First-principles data

SevenNet-0 (machine-learned potential) run on Ca2HfIr3 in P6_3/mmc, neutral missing calcium atom (v_{Ca}), 36-atom simulation cell, with respect to the elemental phases finished: E_form = 2.4 eV
GGA-PBEsol run on Sc8C3Se3O in R-3m, neutral O interstitial, 30-atom cell, from the pure elements finished: E_form = -5.5 eV
DFT-LDA run on Ba2F6Mg in P-3m1, neutral interstitial lithium atom (Li_{i}), 27-atom simulation cell, with respect to the elemental phases (remark: doubtful: it includes the strain energy of another functional's geometry) finished: E_form = 1.3 eV
vdW-DF-cx run on N6Sr in Fddd, neutral interstitial oxygen atom (O_{i}), N-rich limit, 56-atom supercell (remark: doubtful: it includes the strain energy of another functional's geometry) finished: E_form = 0.6 eV
HSE run on C2Mo3N2Nb in P-6m2, neutral carbon-on-nitrogen antisite defect (C_{N}), 32-atom simulation cell, with respect to the elemental phases (remark: doubtful: it includes the strain energy of another functional's geometry) finished: E_form = 1.3 eV
rVV10 run on CoFeHfSi2 in I-4m2, neutral silicon-on-cobalt antisite defect (Si_{Co}), 25-atom simulation cell, with respect to the elemental phases (remark: doubtful: it includes the strain energy of another functional's geometry) finished: E_form = 2.1 eV
HSE run on MgN4Ta2 in Cmcm, neutral interstitial hydrogen atom (H_{i}), 42-atom simulation cell, with respect to the elemental phases (remark: doubtful: it includes the strain energy of another functional's geometry) finished: E_form = 0.1 eV
HSE run on MoN4Nb3 in P-6m2, neutral missing niobium atom (v_{Nb}) (site 1 of 2), 32-atom simulation cell, with respect to the elemental phases (remark: doubtful: it includes the strain energy of another functional's geometry) finished: E_form = 3.0 eV
r2SCAN+rVV10 run on CrCdO6I in P312, neutral Cr interstitial, 27-atom cell, from the pure elements (remark: not the ground state) finished: E_form = -1.4 eV
HSE run on F6GaTl in R-3, neutral missing gallium atom (v_{Ga}), 32-atom simulation cell, with respect to the elemental phases (remark: doubtful: it includes the strain energy of another functional's geometry) finished: E_form = 14.4 eV
GGA-PBEsol run on BrCl2MnRb in I4/mcm, neutral missing rubidium atom (v_{Rb}), 40-atom simulation cell, with respect to the elemental phases finished: E_form = 4.1 eV
r²SCAN run on Se2Sr in C2/c, neutral missing strontium atom (v_{Sr}), Se-rich limit, 24-atom supercell finished: E_form = 1.9 eV
HSE run on AcBiNa2Se4 in P2/m, neutral sodium-on-bismuth antisite defect (Na_{Bi}), 32-atom simulation cell, with respect to the elemental phases (remark: doubtful: it includes the strain energy of another functional's geometry) finished: E_form = 1.4 eV
DFT-LDA run on CSi8Sn in Cm, neutral missing silicon atom (v_{Si}) (site 7 of 8), 30-atom simulation cell, with respect to the elemental phases (remark: doubtful: it includes the strain energy of another functional's geometry) finished: E_form = 1.0 eV
GGA-PBEsol run on FePt9Zr2 in P4/mmm, neutral iron-on-platinum antisite defect (Fe_{Pt}) (site 1 of 4), 24-atom simulation cell, with respect to the elemental phases (remark: not the ground state) finished: E_form = 0.2 eV
HSE run on K2Mn3S4 in P2/c, neutral missing sulfur atom (v_{S}) (site 2 of 2), 36-atom simulation cell, with respect to the elemental phases (remark: not the ground state; doubtful: it includes the strain energy of another functional's geometry) finished: E_form = 3.7 eV
TM run on Al11Re4 in P-1, neutral missing aluminum atom (v_{Al}) (site 4 of 6), Re-rich limit, 30-atom supercell (remark: doubtful: it includes the strain energy of another functional's geometry) finished: E_form = 2.4 eV
MACE-MPA-0 (machine-learned potential) run on As2Ga6P3Sb in Pmm2, neutral antimony interstitial (Sb_{i}), 24-atom simulation cell, with respect to the elemental phases finished: E_form = 2.7 eV
HSE run on N6Nb3TiZr2 in P3m1, neutral titanium-on-niobium antisite defect (Ti_{Nb}) (site 2 of 3), 48-atom simulation cell, with respect to the elemental phases (remark: doubtful: it includes the strain energy of another functional's geometry) finished: E_form = -0.6 eV
DFT-LDA run on PtSiZr4 in P4/mcc, neutral platinum-on-zirconium antisite defect (Pt_{Zr}), 24-atom simulation cell, with respect to the elemental phases (remark: doubtful: it includes the strain energy of another functional's geometry) finished: E_form = 0.0 eV
r2SCAN-L run on NaSe8Ti5 in C2/m, neutral selenium interstitial (Se_{i}), 28-atom simulation cell, with respect to the elemental phases (remark: doubtful: it includes the strain energy of another functional's geometry) finished: E_form = 1.0 eV
optB86b-vdW run on Rh5W in P-62m, neutral rhodium-on-tungsten antisite defect (Rh_{W}), Rh-rich limit, 36-atom supercell (remark: doubtful: it includes the strain energy of another functional's geometry) finished: E_form = 0.1 eV
HSE run on F4K2Pd in P4/mmm, neutral missing fluorine atom (v_{F}), 28-atom simulation cell, with respect to the elemental phases (remark: doubtful: it includes the strain energy of another functional's geometry) finished: E_form = 3.9 eV
BEEF-vdW run on GePd5Sn in P4/mmm, neutral missing palladium atom (v_{Pd}) (11-fold site), 28-atom simulation cell, with respect to the elemental phases (remark: doubtful: it includes the strain energy of another functional's geometry) finished: E_form = 1.1 eV
SevenNet-l3i5 (machine-learned potential) run on As4Ca2Ni3Pd in P-4m2, neutral palladium-on-calcium antisite defect (Pd_{Ca}), 30-atom simulation cell, with respect to the elemental phases finished: E_form = 2.9 eV
MACE-MPA-0 (machine-learned potential) run on LiAlO2 in I41/amd, neutral Al vacancy, 40-atom cell, from the pure elements finished: E_form = 11.7 eV
optPBE-vdW run on Y4BiAs2Se in P2/m, neutral Y vacancy (next to 3 As, 2 Bi and 1 Se), 32-atom cell, from the pure elements (remark: doubtful: it includes the strain energy of another functional's geometry) finished: E_form = 3.1 eV
HSE run on Mo2SSe2Te, neutral Mo vacancy (next to 2 S, 2 Se and 2 Te) in a sheet, 36-atom cell, from the pure elements (remark: doubtful: it includes the strain energy of another functional's geometry) finished: E_form = 6.0 eV
HSE run on Mg2CdZn5O8 in P3m1, neutral Cd-on-Mg antisite (site 2 of 2), 48-atom cell, from the pure elements finished: E_form = 3.5 eV
DFT-LDA run on β-cristobalite O2Si in I-42d, neutral missing oxygen atom (v_{O}), O-rich limit, 24-atom supercell finished: E_form = 5.5 eV
SevenNet-l3i5 (machine-learned potential) run on BaCl2O8 in Fddd, neutral missing oxygen atom (v_{O}) (2-fold site), 44-atom simulation cell, with respect to the elemental phases finished: E_form = -0.1 eV
AM05 run on Cu7In in Fm-3m, neutral missing indium atom (v_{In}), In-rich limit, 32-atom supercell (remark: doubtful: it includes the strain energy of another functional's geometry) finished: E_form = 1.3 eV